{"compound": "SrPt3Ag2", "space_group": "P6/mmm, #191", "method": "DFT (r2SCAN)", "elongation of the Wulff polyhedron": 1.05, "Wulff shape flatness": 1, "percentage of total facet area from the dominant form in the equilibrium morphology [%]": 31, "area-averaged γ of the equilibrium crystal shape (ECS) [J/m^2]": 1.25, "E_form (5 nm NP) [eV atom⁻¹]": -0.280, "sphericity of the equilibrium crystal shape": 0.97}
{"compound": "V5C2", "space_group": "C2/c", "method": "DFT (r2SCAN)", "elongation of the Wulff polyhedron": 1.1, "Wulff shape flatness": 1.059, "percentage of total facet area from the dominant form in the equilibrium morphology [%]": 17, "area-averaged γ of the equilibrium crystal shape (ECS) [J/m^2]": 3.04, "E_form (5 nm NP) [eV atom⁻¹]": -0.198, "sphericity of the equilibrium crystal shape": 0.96}
{"compound": "Ba3Bi2O", "space_group": "Cmcm, #63", "method": "r²SCAN+rVV10", "elongation of the Wulff polyhedron": 1.05, "Wulff shape flatness": 1.23, "percentage of total facet area from the dominant form in the equilibrium morphology [%]": 26, "area-averaged γ of the equilibrium crystal shape (ECS) [J/m^2]": 0.546, "E_form (5 nm NP) [eV atom⁻¹]": -1.505, "sphericity of the equilibrium crystal shape": 0.95}
{"compound": "Ta2VB4", "space_group": "Immm, #71", "method": "DFT (r2SCAN)", "elongation of the Wulff polyhedron": 1.02, "Wulff shape flatness": 1.05, "percentage of total facet area from the dominant form in the equilibrium morphology [%]": 47, "area-averaged γ of the equilibrium crystal shape (ECS) [J/m^2]": 2.999, "E_form (5 nm NP) [eV atom⁻¹]": -0.559, "sphericity of the equilibrium crystal shape": 0.93}
{"compound": "HgNiO2", "space_group": "R-3m, #166", "method": "DFT (r2SCAN)", "elongation of the Wulff polyhedron": 2.35, "Wulff shape flatness": 1, "percentage of total facet area from the dominant form in the equilibrium morphology [%]": 100, "area-averaged γ of the equilibrium crystal shape (ECS) [J/m^2]": 0.516, "E_form (5 nm NP) [eV atom⁻¹]": -0.712}
{"compound": "Mg3Pt2Ga", "space_group": "Fd-3m", "method": "DFT (r2SCAN)", "elongation of the Wulff polyhedron": 1, "Wulff shape flatness": 1, "percentage of total facet area from the dominant form in the equilibrium morphology [%]": 40, "area-averaged γ of the equilibrium crystal shape (ECS) [J/m^2]": 1.203, "E_form (5 nm NP) [eV atom⁻¹]": -0.607, "sphericity of the equilibrium crystal shape": 0.96}
{"compound": "As2Te2Se", "space_group": "R-3m, #166", "method": "r²SCAN+D4", "elongation of the Wulff polyhedron": 1, "Wulff shape flatness": 1.81, "percentage of total facet area from the dominant form in the equilibrium morphology [%]": 39, "area-averaged γ of the equilibrium crystal shape (ECS) [J/m^2]": 0.22, "E_form (5 nm NP) [eV atom⁻¹]": 0.007, "sphericity of the equilibrium crystal shape": 0.87}
{"compound": "NaTa3N5", "space_group": "Cmcm", "method": "DFT (r2SCAN)", "elongation of the Wulff polyhedron": 1.05, "Wulff shape flatness": 1.19, "percentage of total facet area from the dominant form in the equilibrium morphology [%]": 27, "area-averaged γ of the equilibrium crystal shape (ECS) [J/m^2]": 1.193, "E_form (5 nm NP) [eV atom⁻¹]": -1.056, "sphericity of the equilibrium crystal shape": 0.91}
{"compound": "Y5Si4", "space_group": "Pnma, #62", "method": "DFT (r2SCAN)", "elongation of the Wulff polyhedron": 1.06, "Wulff shape flatness": 1.06, "percentage of total facet area from the dominant form in the equilibrium morphology [%]": 26, "area-averaged γ of the equilibrium crystal shape (ECS) [J/m^2]": 1.19, "E_form (5 nm NP) [eV atom⁻¹]": -0.619, "sphericity of the equilibrium crystal shape": 0.96}
{"compound": "Ti3MoGa2", "space_group": "Cmmm, #65", "method": "DFT (r2SCAN)", "elongation of the Wulff polyhedron": 1.01, "Wulff shape flatness": 1.224, "percentage of total facet area from the dominant form in the equilibrium morphology [%]": 38, "area-averaged γ of the equilibrium crystal shape (ECS) [J/m^2]": 2.12, "E_form (5 nm NP) [eV atom⁻¹]": -0.225, "sphericity of the equilibrium crystal shape": 0.94}
{"compound": "CaMnCl4", "space_group": "I4_1/a, #88", "method": "r²SCAN+U+rVV10", "elongation of the Wulff polyhedron": 1, "Wulff shape flatness": 1.213, "area-averaged γ of the equilibrium crystal shape (ECS) [J/m^2]": 0.38, "E_form (5 nm NP) [eV atom⁻¹]": -2.079, "sphericity of the equilibrium crystal shape": 0.95}
{"compound": "CaSb2H2F14", "space_group": "P21/c", "method": "DFT (r2SCAN)", "remark": "with most of the surface rearranged", "elongation of the Wulff polyhedron": 1.57, "Wulff shape flatness": 1.03, "area-averaged γ of the equilibrium crystal shape (ECS) [J/m^2]": 0.18, "E_form (5 nm NP) [eV atom⁻¹]": -2.595, "sphericity of the equilibrium crystal shape": 0.86}
{"compound": "HoFe2Ge2", "space_group": "I4/mmm", "method": "DFT (r2SCAN)", "elongation of the Wulff polyhedron": 1, "Wulff shape flatness": 1.27, "area-averaged γ of the equilibrium crystal shape (ECS) [J/m^2]": 1.34, "E_form (5 nm NP) [eV atom⁻¹]": -0.293, "sphericity of the equilibrium crystal shape": 0.91, "area fraction of {001} facets in the Wulff shape [%]": 0.2}
{"compound": "Ca3AgAl3Ge2", "space_group": "P-62m, #189", "method": "r²SCAN+rVV10", "elongation of the Wulff polyhedron": 1.17, "Wulff shape flatness": 1, "percentage of total facet area from the dominant form in the equilibrium morphology [%]": 29, "area-averaged γ of the equilibrium crystal shape (ECS) [J/m^2]": 1.16, "E_form (5 nm NP) [eV atom⁻¹]": -0.367, "sphericity of the equilibrium crystal shape": 0.97}
{"compound": "Gd2Hf2O7 (gadolinium hafnate)", "space_group": "Fd-3m, #227", "method": "DFT (r2SCAN)", "elongation of the Wulff polyhedron": 1, "Wulff shape flatness": 1, "area-averaged γ of the equilibrium crystal shape (ECS) [J/m^2]": 1.303, "E_form (5 nm NP) [eV atom⁻¹]": -3.659, "sphericity of the equilibrium crystal shape": 0.93}
{"compound": "BaNd2ZnO5", "space_group": "I4/mcm, #140", "method": "DFT (r2SCAN)", "elongation of the Wulff polyhedron": 1, "Wulff shape flatness": 1.04, "percentage of total facet area from the dominant form in the equilibrium morphology [%]": 27, "area-averaged γ of the equilibrium crystal shape (ECS) [J/m^2]": 1.15, "E_form (5 nm NP) [eV atom⁻¹]": -2.907, "sphericity of the equilibrium crystal shape": 0.958}
{"compound": "Hf3Al4C6", "space_group": "R-3m, #166", "method": "DFT (r2SCAN)", "elongation of the Wulff polyhedron": 1, "Wulff shape flatness": 1.541, "percentage of total facet area from the dominant form in the equilibrium morphology [%]": 62, "area-averaged γ of the equilibrium crystal shape (ECS) [J/m^2]": 1.56, "E_form (5 nm NP) [eV atom⁻¹]": -0.444, "sphericity of the equilibrium crystal shape": 0.82}
{"compound": "Nb2NiS5", "space_group": "Cmcm", "method": "r²SCAN+rVV10", "elongation of the Wulff polyhedron": 1.27, "Wulff shape flatness": 3.67, "percentage of total facet area from the dominant form in the equilibrium morphology [%]": 61, "area-averaged γ of the equilibrium crystal shape (ECS) [J/m^2]": 0.36, "E_form (5 nm NP) [eV atom⁻¹]": -0.962, "sphericity of the equilibrium crystal shape": 0.68}
{"compound": "Hf2ZrSi2", "space_group": "P4/mbm, #127", "method": "DFT (r2SCAN)", "elongation of the Wulff polyhedron": 1, "Wulff shape flatness": 1.03, "percentage of total facet area from the dominant form in the equilibrium morphology [%]": 45, "area-averaged γ of the equilibrium crystal shape (ECS) [J/m^2]": 2.102, "E_form (5 nm NP) [eV atom⁻¹]": -0.555, "sphericity of the equilibrium crystal shape": 0.96}
{"compound": "rock-salt lanthanum monobismuthide", "method": "r²SCAN+rVV10", "elongation of the Wulff polyhedron": 1, "Wulff shape flatness": 1, "percentage of total facet area from the dominant form in the equilibrium morphology [%]": 100, "area-averaged γ of the equilibrium crystal shape (ECS) [J/m^2]": 0.645, "E_form (5 nm NP) [eV atom⁻¹]": -1.087, "sphericity of the equilibrium crystal shape": 0.81}
{"compound": "LaPtSn", "space_group": "P-62m", "method": "r²SCAN+rVV10", "elongation of the Wulff polyhedron": 1, "Wulff shape flatness": 1.01, "percentage of total facet area from the dominant form in the equilibrium morphology [%]": 54, "area-averaged γ of the equilibrium crystal shape (ECS) [J/m^2]": 1.227, "E_form (5 nm NP) [eV atom⁻¹]": -0.944, "sphericity of the equilibrium crystal shape": 0.96}
{"compound": "BaLaSn", "space_group": "I4/mmm, #139", "method": "r²SCAN+rVV10", "elongation of the Wulff polyhedron": 1, "Wulff shape flatness": 1.592, "percentage of total facet area from the dominant form in the equilibrium morphology [%]": 39, "area-averaged γ of the equilibrium crystal shape (ECS) [J/m^2]": 0.62, "E_form (5 nm NP) [eV atom⁻¹]": -0.527, "sphericity of the equilibrium crystal shape": 0.89}
{"compound": "Sc8ZrN6", "space_group": "R-3, #148", "method": "DFT (r2SCAN)", "elongation of the Wulff polyhedron": 1, "Wulff shape flatness": 1.117}
{"compound": "Ti5CuBi3", "space_group": "P6_3/mcm, #193", "method": "r²SCAN+rVV10", "elongation of the Wulff polyhedron": 1.16, "Wulff shape flatness": 1, "percentage of total facet area from the dominant form in the equilibrium morphology [%]": 57, "area-averaged γ of the equilibrium crystal shape (ECS) [J/m^2]": 1.31, "E_form (5 nm NP) [eV atom⁻¹]": -0.055, "sphericity of the equilibrium crystal shape": 0.93}